{"formula": "gas-phase ion-pair formation e⁻ + RuCpEt(CO) → RuCp(CO)⁺ + C2H5⁻ + e⁻", "xc": "PBE0-D3(BJ)//ωB97X-D3(BJ)", "remark": "not checked against measurements", "thermodynamic threshold (T = 0 K) [eV]": 9.81}
{"formula": "aluminum nitride", "case": "zirconium substituting for aluminum (Zr_Al), total magnetization (μB): 1 for q = 0, 2 for q = -1", "xc": "DD-r2SCAN", "remark": "such values missed their lab check", "E(q = 0, R_eq of q = -1) − E(q = 0, R_eq of q = 0) [eV]": 0.80, "HR factor, q = 0, starting at the q = -1 geometry": 16, "effective phonon energy at charge 0, 0/-1 configuration coordinate [meV]": 43, "E(q = -1, R_eq of q = 0) − E(q = -1, R_eq of q = -1) [eV]": 0.74, "HR factor, q = -1, starting at the q = 0 geometry": 15, "effective phonon energy at charge -1, 0/-1 configuration coordinate [meV]": 42}
{"formula": "reactant complex of the gas-phase ligand exchange MoO2(acac)2 + AlH3 → MoH(O)2(acac) + AlH2(acac)", "case": "singlet; acac: acetylacetonate", "xc": "PBE0-D3(BJ)//ωB97X-D3(BJ) (ωB97X-V for some structures)", "remark": "not checked against measurements", "relative enthalpy ΔH at 298 K (isolated reactants taken as zero) [kJ/mol]": -119.9}
{"formula": "lone platinum atom on a free-standing one-layer 1T-HfSe2 membrane with one missing Se atom in the top face", "xc": "RPBE on r2SCAN+rVV10 geometries", "remark": "not checked against measurements; leaving the opening costs more", "top-to-bottom penetration barrier (E_b) from the as-landed adsorbed state [eV]": 2.24, "crossing barrier from the lower face to the upper face, with the landed adatom as initial state [eV]": 0.67}
{"formula": "amorphous InGaZnO4 of low density (5.24 g/cm³)", "case": "O atom (bonded to 2 In and 1 Zn; 3.31 Å from the defect) at an O vacancy (charge 0; the missing O was bonded to 1 Ga and 2 Zn; nearest metals Ga at 1.4 Å, Zn at 1.6 Å, Zn at 2.4 Å, Zn at 3.2 Å and In at 3.5 Å)", "xc": "HSE06 on r2SCAN geometries", "remark": "such values missed their lab check; a learned potential made the glass", "nuclear quadrupole coupling constant C_Q of ¹⁷O [MHz]": 5.86}
{"formula": "clean ruthenium (0001) surface", "case": "reaction [C6H6N]* + Hf(MeCp)2Me(OMe) → Me* + [C6H6N]Hf(MeCp)2(OMe)* (Hf(MeCp)2Me(OMe) = methoxo(methyl)bis(methylcyclopentadienyl)hafnium) at a full inhibitor layer of aniline (bound by aniline → C6H6N* + ½ H2; 1.9 per nm²), 1.57 nm² surface unit cell, gas-phase pressure of 10 Pa", "xc": "transition-state theory on r2SCAN+rVV10", "remark": "not checked against measurements; with estimated vibrations", "log10 of the attempt frequency for reaction from the adsorbed state in s⁻¹ at 250 °C": 10.5, "log10 of the rate constant from the adsorbed state in s⁻¹ at 250 °C": 6.2}
{"formula": "the reaction CH2CCH* + O* → CHCCH* + OH* on Mo(321)", "xc": "r2SCAN+rVV10//rev-vdW-DF2", "remark": "not checked against measurements", "reaction energy relative to isolated adsorbed species, without coadsorbate interactions [eV]": 0.33}
{"formula": "4H-SiC(0001), with one H on each top Si atom", "case": "reaction Si-H* + MoO2Cl2 → Si-Cl* + MoHO2Cl, 0.98 nm² cell, gas at 10 Pa", "xc": "transition-state theory on r2SCAN+rVV10", "remark": "this method missed its lab check on sticking probabilities; on the hexagonally stacked one of this polytype's two terraces; with estimated vibrations", "log10 of the attempt frequency for reaction from the adsorbed state in s⁻¹ at 250 °C": 11.6, "log10 of the rate constant from the adsorbed state in s⁻¹ at 250 °C": -3.7}
{"formula": "nitrogen substituting for oxygen in amorphous indium gallium oxide with In:Ga = 2:1", "case": "O site, pre-defect bonds 1.86/1.94 Å to Ga and 2.26 Å to In, E_F = E_C, vs. ½N2 and ½O2", "xc": "HSE06 (relaxed in HSE06)", "remark": "a learned potential made the glass; not checked against measurements, and a related check on crystals missed; one site in one model", "charged-state formation energy (q = +1) [eV]": 4.85, "charged-state formation energy (q = 0) [eV]": 4.78, "charged-state formation energy (q = -1) [eV]": 3.81}
{"formula": "methylated amorphous SiO2 as a model for SiOCH, with 2.8 Si–CH3 nm⁻² and 1.4 OH nm⁻²", "case": "reaction [CHO2]* + Ru(EtCp)2 → EtCp* + [CHO2]Ru(EtCp) (Ru(EtCp)2 = bis(ethylcyclopentadienyl)ruthenium) at a full inhibitor layer of HCOOH (bound by HCOOH + OH* → CHO2* + H2O; 1.4 per nm²), less one molecule per cell,, simulation cell cross-section 1.45 nm²", "xc": "HSE06-D3(BJ)//r2SCAN+rVV10", "remark": "not checked against measurements; one patch of a glass that a learned potential made; the slab may have a lower form", "energy of the adsorbed products relative to the separated reactants [eV]": 1.96, "E(separated products) − E(separated reactants) [eV]": 2.93}
{"formula": "otherwise H-passivated Ge(110) surface", "case": "reaction P(SiH3)3(g) → P(SiH3)2* + SiH3* (dissociative adsorption) at two bonded surface atoms (bare Ge and bare Ge), periodic surface cell, 1.36 nm²", "xc": "r2SCAN+rVV10", "ZPE contribution to the surface reaction barrier E_a, referenced to the adsorbed reactant [eV]": -0.02, "zero-point vibrational contribution to the energy of the activated complex, relative to the separated reactants [eV]": 0.00, "change in zero-point energy on adsorption, before reaction [eV]": 0.01, "zero-point vibrational energy (ZPVE) correction to the reaction energy of the product relative to the separated reactants [eV]": 0.01}
{"formula": "Cl⁺ fragment ion production via e⁻ + SiCl2(SH) → SiCl(SH) + Cl⁺ + 2e⁻ in the gas phase", "xc": "B2GP-PLYP-D3(BJ)//ωB97X-D3(BJ)", "remark": "not checked against measurements", "thermodynamic threshold (T = 0 K) [eV]": 15.70}
{"formula": "rhodium", "sg": "Fm-3m", "case": "self-supporting film (orientation (100), thickness 0.95 nm), 5 ML, T = 300 K, I ∥ [001]", "xc": "DFT-r2SCAN", "remark": "not checked against measurements", "width-normalized ballistic conductance at ΔE_F = -0.2 eV [G₀/nm]": 24.3, "width-normalized ballistic conductance at ΔE_F = -0.1 eV [G₀/nm]": 23.3, "width-normalized ballistic conductance at ΔE_F = +0.1 eV [G₀/nm]": 24.3, "width-normalized ballistic conductance at ΔE_F = +0.2 eV [G₀/nm]": 24.1}
{"formula": "MFM capacitor at 0 V (ferroelectric: tetragonal P4mm PbTiO3 (001), both electrodes: Pt (001))", "case": "17 cation planes thick, ending in PbO, fcc Pt strained to fit the film, abrupt single-domain model, with La in place of all the outermost cations at its top interface, at the bottom electrode", "xc": "PBEsol with a finer k-mesh on r2SCAN+rVV10 geometries", "remark": "the same calculation in r2SCAN+rVV10 missed its lab check; carriers spilled into the film in r2SCAN+rVV10, so barriers and fields reflect a pinned band edge, not the interface; a band edge is near the Fermi level in r2SCAN+rVV10, so carriers may spill into the film; includes any change in the interface's bonding", "electron barrier change ΔΦ_n upon polarization switching (away from the electrode minus toward it) [eV]": 0.18}
{"formula": "unsupported (110) nanosheet comprising 2 cationic layers of t-ZrO2 (P42/nmc)", "case": "indices for (a, b, c) = (3.6, 3.6, 5.2) Å, 2 H2O(ads) per 26 Å² on each side", "xc": "LDA on r2SCAN+rVV10 geometries", "remark": "the same calculation in r2SCAN+rVV10 missed its lab check; the bare film was held to its symmetry", "total-energy change on adsorption per H2O added to the pristine slab (negative if stabilizing) [eV]": -2.845}
{"formula": "Gd on the Hf sublattice at the 180° domain boundary on (100) in polar orthorhombic Hf0.5Zr0.5O2 (Pca2_1, No. 29)", "case": "tetragonal distortion pattern retained, polar layers in registry, alternating (001) cation planes, q = -1, defect at fractional coordinates (0, 0, 0) of the nonpolar parent, 51 Å² of wall per defect", "xc": "r2SCAN+rVV10", "shortest Gd bond length at the most stable site at the domain wall [Å]": 2.19, "net Bader charge of Gd at its preferred position at the wall [e]": 2.21, "shortest Gd bond length in the preferred domain [Å]": 2.17, "Bader charge on Gd in the energetically favored domain [e]": 2.20}
{"formula": "organosilicate glass (SiCOH) with one methyl group to three Si (modelled as Si30C10O55H30)", "case": "one Cl2 molecule, at one cell's bottleneck, centred 1.67 Å from the nearest atom of the undisturbed glass, closest contact Cl to H 2.56 Å", "xc": "rev-vdW-DF2 on r2SCAN+rVV10 geometries", "remark": "not checked against measurements; the glass is a bond-switching model; the top is approximate, as no saddle converged", "permeation energy barrier ΔE_perm (top of the easiest pathway through the glass, with the free gas as zero) [eV]": -0.02, "diffusion barrier (highest point on the lowest-barrier path through the glass, relative to the lowest-energy site) [eV]": 0.45}
{"formula": "polar orthorhombic (Pca21) Hf0.5Zr0.5O2 with Y on 6.25% of the cation sites and compensating vacancies on 1.56% of the O sites", "case": "(001) epitaxial film, biaxial strain of -3%, alloy modelled by one Hf15Zr15Y2O63 SQS, spatially uniform switching by oxygen transit through the metal planes, via Pbcm", "xc": "HSE06 on r2SCAN+rVV10 geometries", "remark": "not checked against measurements", "ferroelectric switching barrier [meV per formula unit]": 135.4}
{"formula": "gas-phase reaction AlH2(NEtMe) → AlH3 + MeN=CHMe", "xc": "PBE0-D3(BJ)", "remark": "not checked against measurements", "enthalpy change of the reaction at 298 K [kJ/mol]": 176.8, "molar reaction entropy Δ_rS_m at 298 K and 1 bar [J/(mol K)]": 147}
{"formula": "Zn0.67Mg0.33O (wurtzite), Ce content 4.17% of cation sites, compensating cation vacancies 4.17% of cation sites", "case": "relaxed lattice parameters and positions (zero stress), one Zn28Mg16Ce2O48 SQS, no configurational averaging", "xc": "r2SCAN+rVV10", "effective coordination number of O": 3.8, "mean bond length of oxygen atoms [Å]": 1.977}
{"formula": "NbP", "sg": "I41md", "case": "free-standing 0.99 nm diameter [100] nanowire, 16 atoms per repeat, as Nb8P8, 300 K, current along the wire", "xc": "DFT-r2SCAN", "remark": "not checked against measurements; magnetic here, unlike the bulk, perhaps spuriously", "ballistic conductance for a Fermi level shift of -0.2 eV [G₀]": 3.04, "ballistic conductance for a Fermi level shift of -0.1 eV [G₀]": 2.98, "ballistic conductance for a Fermi level shift of +0.1 eV [G₀]": 2.68, "ballistic conductance for a Fermi level shift of +0.2 eV [G₀]": 3.89}
{"formula": "a rearranged form of amorphous HfO2 with F, after replacing 0.8 O per nm² by 2 F each", "case": "1.20 nm² cell", "xc": "rev-vdW-DF2//r2SCAN+rVV10", "remark": "one patch of a glass that a learned potential made", "vacuum-level shift ΔE_vac from the unmodified surface, with the slab-interior potential as reference [eV]": -0.25}
{"formula": "amorphous ternary oxide containing indium and gallium in a mole ratio of 3 to 1", "case": "O atom (bonded to 3 In; 3.07 Å from the defect) at an O vacancy holding one H (charge -1; as H on metal; the missing O was bonded to 2 In and 1 Ga; nearest metals In at 2.0 Å, In at 2.0 Å, In at 3.4 Å, In at 3.4 Å and In at 3.5 Å)", "xc": "DFT-r2SCAN", "remark": "such values missed their lab check; a learned potential made the glass; metals trap two of the electrons, and in HSE06 such forms are almost never as stable as charge +1", "nuclear quadrupole coupling constant C_Q of ¹⁷O [MHz]": 5.43, "asymmetry η_Q of the quadrupole coupling tensor": 0.10}
{"formula": "HZO", "sg": "P21", "case": "nitrogen substituting for oxygen (N_O), chemically ordered alloy, host site 2a with 2 Zr/1 Hf/1 O coordination, d_avg = 2.21 Å", "xc": "r2SCAN with HSE06 band edges", "remark": "a charge may not be stable; an unsure finite-size correction; the carriers may be the host's own; the host's gap may be too narrow; this method missed its lab check", "transition level ε(+5/+4) measured from the VBM [eV]": 0.09, "transition level ε(+5/+4) measured down from the CBM [eV]": 5.61}